compound	symmetry	system	theory	remark	result
amorphous 3:1:1 indium-gallium-zinc oxide	-	O atom (bonded to 3 In and 1 Ga at 1.94 to 2.26 Å), defect-free, quenched sample 5	LAK on r2SCAN geometries	such values missed their lab check; a learned potential made the glass	¹⁷O quadrupole coupling constant (C_Q) 2.13 MHz
a-SiO$_{2}$ carrying 1.4 free OH nm⁻²	-	top Si atom (originally bonded to 4 O) carrying 3 OCH3 (the surface has 3 H on its O atoms), 1.45 nm² cell	r2SCAN+rVV10	a state may be metastable; another Si also takes a fifth neighbour, which the equation doesn't show; one patch of a glass that a learned potential made; the site is in a strained three-membered ring; the surface is metastable, as it has a lower form	outward relaxation of the Si atom 1.58 Å
Ti(CH$_{3}$)Cl$_{3}$ adsorbed on the (110) facet of Al$_{3}$Ti with Al as the terminating layer	-	-	rev-vdW-DF2	this method missed its lab check	surface binding energy of the adsorbate, E$_{b}$ (negative if bound) -2.25 eV; formation energy ΔE$_{f}$ with respect to solid titanium and gaseous CH$_{4}$, HCl and H$_{2}$ -5.18 eV
amorphous In-Ga-Zn oxide (In:Ga:Zn = 5:1:6)	-	Zn atom (bonded to 4 O at 1.89 to 2.04 Å), defect-free, quenched sample 7	LAK on r2SCAN geometries	such values missed their lab check; a learned potential made the glass	C_Q (e²qQ/h) of ⁶⁷Zn 21.0 MHz
hexagonal zirconium boride	P6/mmm, no. 191	F hopping between interstitial positions	PBEsol on rescaled r2SCAN geometries	not checked against measurements	migration barrier for 3D diffusion without ZPE correction 1.49 eV; migration energy E$_{m}$ for three-dimensional diffusion including r2SCAN ZPE 1.45 eV
the product complex of the gas-phase ligand exchange CoCl2 + Al(C2H5)3 → Co(C2H5)Cl + Al(C2H5)2Cl	-	quartet	PW6B95-D3(BJ)//ωB97X-D3(BJ)	not checked against measurements	enthalpy relative to the separated reactants at 298 K -171.5 kJ/mol
gallium mononitride	-	complex of a B atom occupying a Ga lattice site and a B atom occupying a Ga lattice site, charge +1, C1 symmetry, local vibrational mode: the 6th highest of 13 found about its light atoms	DFT-r2SCAN	further local modes may be missing; may lie within the host's longitudinal optical band	fractional contribution to the kinetic energy of the mode from one nitrogen atom located 1.60 Å from the defect boron 0.02; inclination to the crystallographic c axis of the motion of whichever defect B is nearer to its closest N 73 degrees
amorphous InGaO_x (In/Ga = 1/5)	-	O atom (bonded to 3 Ga; 3.55 Å from the defect) at interstitial H (charge -1; as a hydroxyl; nearest metals Ga at 2.4 Å, Ga at 2.6 Å, Ga at 2.7 Å, Ga at 2.7 Å and Ga at 2.8 Å)	HSE06 on r2SCAN geometries	such values missed their lab check; a learned potential made the glass; metals trap two of the electrons, and in HSE06 such forms are almost never as stable as charge +1	¹⁷O quadrupole coupling constant (C_Q) 4.26 MHz
amorphous InGaO_x (In/Ga = 1/2)	-	O atom (bonded to 1 In and 2 Ga at 1.85 to 2.22 Å), defect-free, quenched sample 3	LAK on r2SCAN geometries	such values missed their lab check; a learned potential made the glass	¹⁷O quadrupole coupling constant (C_Q) 4.24 MHz
α-aluminum(III) oxide	R$\bar{3}$c, no. 167	complex of a Ga atom occupying an Al lattice site and a Hf atom occupying an Al lattice site, charge 0, spin 1/2, about C3 symmetry, nucleus: Al with 6 O at 1.80 to 2.00 Å, 3.79 Å from the atom with the most spin, mean of 3 alike	DFT-HSE06	this charge is never the stable one; the isotropic part lacks core polarization	aluminum-27 A-tensor principal value closest to zero 10.4 MHz; ²⁷Al principal hyperfine constant A$_{ii}$ (middle in magnitude) 10.9 MHz; largest-magnitude principal value of the ²⁷Al hyperfine tensor 13.0 MHz
cleavage of AlClI$_{3}$* into AlI$_{3}$* and Cl* on the Al/Cu-terminated (101) surface of θ-phase CuAl$_{2}$	-	-	rev-vdW-DF2	this method missed its lab check; the path may rise further; only an estimate, as no saddle converged; further bonds break past the saddle	intrinsic activation energy of the surface step, from the adsorbed reactant 0.22 eV
SiH2(NEt2)2 adsorbed on bare Cu2O(111)	-	coverage 0.81 per nm², reacted: split into SiC8H21N2 (on Cu and O) and H (on Cu), 1 Si-H bond opened	RPBE-D3//r2SCAN+rVV10	not checked against measurements; other products may be lower	E$_{ads}$ for reactive adsorption from the gas phase (negative if exothermic) -3.13 eV
the aqueous equilibrium [Bi(H3SiO4)(H2O)7]²⁺ + H3SiO4⁻ ⇌ [Bi(H3SiO4)2(H2O)3]⁺ + 4 H2O	-	ligand, in any protonation state: silicate	LC-ωPBE-D3(BJ)/SMD//B3LYP-D4 with no outer waters	the same calculation in ωB97M-V/SMD missed its lab check; the method's mean absolute error on like measurements is 10.4 log units	log K for binding at 25 °C 20.7
aqueous-phase complex formation step [CoI(H$_{2}$O)$_{5}$]⁺ + I⁻ ⇄ [CoI$_{2}$(H$_{2}$O)$_{4}$] + H$_{2}$O	-	-	LC-ωPBE-D3(BJ)/SMD//B3LYP-D4 with no outer waters	the same calculation in ωB97M-V/SMD missed its lab check; the method's mean absolute error on like measurements is 10.4 log units	log K for binding at 25 °C 2.0
O vacancy near the SiO$_{2}$/Si(001) interface (model 3)	-	5.7 Å into the amorphous SiO2 from interface 1, total charge 0, reaction: Si-Si + H2O → Si-OH + H-Si	DFT-r2SCAN	one path at one site in one model; not checked against measurements	initial-state energy on the reaction path, measured from the bare neutral site and isolated H$_{2}$O -0.38 eV; transition-state energy, E$_{TS}$, with the bare neutral site and H$_{2}$O in the gas phase as the energy zero 0.96 eV; energy of the reaction-path end point relative to the neutral site and H$_{2}$O at infinite separation -2.19 eV
N$_{2}$H$_{4}$* decomposition to NH$_{2}$NH* + H* over Mo(110) in the presence of coadsorbed ethylcyclopentadienyl (EtCp) at 2.3 nm⁻²	-	1.75 nm² cell	harmonic transition-state theory on RPBE//rev-vdW-DF2	any barrier to entering the layer is left out	log₁₀ of the reaction probability per gas-surface collision at 300 °C, without blocking by the layer -11.0
stibnite diantimony trisulfide	-	N atom occupying a S lattice site, on the 4c site with 3 Sb neighbours at a mean 2.75 Å	r2SCAN+rVV10 with HSE06 band edges	a charge may not be stable; this method missed its lab check	transition level ε(+4/−1) measured from the VBM 0.50 eV; transition level ε(+4/−1) measured down from the CBM 1.33 eV
reaction La(OAc)$_{3}$(g) + e⁻ → La(OAc)$_{2}$⁻(g) + OAc(g)	-	-	PBE0-D3(BJ)//ωB97X-D3(BJ)	not checked against measurements	0 K thermochemical limit for the reaction 5.44 eV
bare tetragonal SrTiO3(001), TiO2-ended	-	recoil ejection of Sr from the surface, kick along the outward normal to the Sr atom, which has 12 Sr-O bonds to the surface and lies 1.85 Å below the highest atom, 1.21 nm² cell at 0 K	DFT-r2SCAN	-	mean Sr–O anchoring bond length, pre-kick 2.76 Å; q(Sr) of the kicked atom (Bader partitioning, before recoil) 1.62 e; mean Bader charge on the bonded O neighbors before the kick -1.25 e
aqueous complexation of [Co(H$_{2}$O)$_{6}$]²⁺ by C$_{10}$H$_{8}$N$_{2}$ yielding [Co(C$_{10}$H$_{8}$N$_{2}$)(H$_{2}$O)$_{4}$]²⁺ + 2 H$_{2}$O	-	ligand, in any protonation state: 2,2′-bipyridine	r2SCAN-D4/SMD//B3LYP-D4 with 12 explicit outer waters	the same calculation in ωB97M-V/SMD missed its lab check; the method's mean absolute error on like measurements is 2.9 log units	log K for binding at 25 °C 11.8
dissociation of adsorbed AlF$_{2}$I into AlFI* and F* on Al-terminated NiAl(100)	-	-	RPBE//rev-vdW-DF2	this method puts whole depositions too far uphill	reaction energy relative to isolated adsorbed species, without coadsorbate interactions 0.04 eV
monoclinic ZrO2	P21/c	Hf on Zr's site next to a vacancy of O, charge 0, on the O site with 4 Zr at 2.15 to 2.27 Å	DFT-r2SCAN	such values missed their lab check	initial-state ΔBE(O 1s) vs. defect-free crystal (single atom at r = 4.2 Å from defect center) -0.01 eV
rutile TiO$_{2}$ supercell (8 formula units) containing 2 interstitial Li plus 2 La substituting for Ti	-	lowest arrangement found, stress-free, space group P1, the ideal rutile cell's axes a ≤ b, single domain at 0 K and fixed strain	r2SCAN+rVV10 with PBEsol's Born charges and ε∞	this method missed its lab check; the rutile cell is partly reconstructed; another form of the cell is lower in this method; undoped rutile TiO2 comes out much too soft	lowest principal static dielectric constant 16.8; principal static dielectric constant ε$_{2}$ (ε$_{1}$ ≤ ε$_{2}$ ≤ ε$_{3}$) 19.5; largest principal static dielectric constant 28.0
hydroxylated (001) face of anatase-phase TiO$_{2}$ bearing 4.7 terminal OH groups per square nanometer	-	Ti atom (in C3H9O3Ti; bonded to 3 O, and to 2 O of the surface) of the adsorbed product of the step O-H* + Ti(OMe)4 → O-Ti(OMe)3* + MeOH, coverage 0.78 per nm²	PBEsol ΔSCF on r2SCAN+rVV10 geometries	its lab check passed, but had no case like this; the real surface's full reconstruction is left out; the product may have lower forms; less sure for a transition metal in a compound	XPS chemical shift of Ti 2p3/2 from the substrate component -0.37 eV
the reaction CH3CH(CH3)NCCH2* → CH3C(CH3)NCCH2* + H* on Al/Cu-terminated η2-CuAl(001) (axes b < c < a)	-	-	harmonic transition-state theory on RPBE//rev-vdW-DF2	-	log10(k$_{1}$/s⁻¹), forward step, T = 200 °C 3.9; log10(k$_{1}$/s⁻¹), forward step, T = 300 °C 5.6; log10(k$_{1}$/s⁻¹), forward step, T = 400 °C 6.8; lg(k$_{rev}$/s⁻¹) at 300 °C, site-normalised, unit coverages 9.2; log10 of the reactive sticking coefficient at 300 °C -1.1
(0001) surface of β-Si$_{3}$N$_{4}$ bearing 6.0 NH$_{2}$ and 6.0 NH per square nanometer	-	band of the bend of NH bonded to two Si (the 2nd highest in wavenumber of 3 such; 2 modes per cell) at the reacting site after the step N-H* + Si(nPr)Cl3 → N-Si(nPr)Cl2* + HCl, 1.5 nm² cell	DFT-PBEsol	such values missed their lab check in r2SCAN+rVV10; the product may have lower forms	harmonic band position averaged over modes with intensities as weights 1161 cm-1
amorphous 4:1:1 indium-gallium-zinc oxide	-	O atom (bonded to 3 In and 1 Zn at 2.07 to 2.19 Å), defect-free, quenched sample 5	LAK on r2SCAN geometries	such values missed their lab check; a learned potential made the glass; the sign means little, as η is near 1	¹⁷O quadrupole coupling constant (C_Q) -1.76 MHz
amorphous indium-tantalum oxide with a cation ratio of In:Ta = 5:1	-	-	DFT-r2SCAN	a learned potential made the glass; not checked against measurements	share of linked metal-oxygen polyhedra that share a corner 68 %; share of linked metal-oxygen polyhedra that share an edge 30 %; share of linked metal-oxygen polyhedra that share a face 1 %
cubic ordered Mg$_{0.25}$Zn$_{0.75}$Se	P$\bar{4}$3m, no. 215	Sr atom occupying a Zn lattice site, an ordered alloy	DD-RSH-CAM	a charge may not be stable	max. stable charge state q 2 e; lowest stable charge state q 0.00 e
Fd-3m diamond containing 2.8×10²¹ cm⁻³ of substitutional Al (1.56% of all C sites)	-	periodic array of neutral dopants, at the undoped r2SCAN lattice, no spin-orbit coupling	TASK on r2SCAN geometries	not checked against measurements; its carriers are neither clearly free nor bound; the valence band edge is ill-defined	energy shift upon doping of the lowest component of the split valence band maximum -1.209 eV; spectral weight w of the lowest-lying state split from the VB edge 25 %; doping-induced shift of the second-lowest VBM-derived level 0.557 eV; spectral weight of the second-lowest VBM-derived level 72 %
initially bare Si(100), with buckled dimers (p(2×2)), then modified (added HCl: 6.8 per nm²)	-	recoil ejection of Cl from the surface, kick along the outward normal to the Cl atom, which has 1 Cl-Si bond to the surface and is outermost, 1.18 nm² cell at 0 K, one trajectory after a recoil of 4.811 eV, the departing fragment being the kicked atoms with any ligands that hung on them, less any that have broken away	r2SCAN molecular dynamics	-	maximum restoring force on the departing fragment 2.76 eV/Å; Δz of the departing fragment at the maximum restoring force 1.96 Å
polar Pca2₁ phase of Hf$_{0.5}$Zr$_{0.5}$O$_{2}$ with 9.38 cat.% Sc and 9.38 cat.% V	-	stress-free, one quasi-random Hf13Zr13Sc3V3O64 cell	DFT (LDA)	not checked against measurements	a 5.197 Å; unit-cell dimension along the b axis 4.958 Å; cell parameter c 4.992 Å